Compound & Space group & Case & Theory & Calculated electronic band gap [eV] \\
\hline
C2Br3N & P21/c & at 1.5 GPa & LDA & 2.59 \\